HSE06 hybrid DFT predicts that SrSn3Se4 (Cmmm) (on the lattice of CaSn3Se4) has a calculated band gap of 0.00 eV.

HSE06 hybrid DFT predicts that Ni2Sn (Pmmn) has a calculated band gap of 0.00 eV.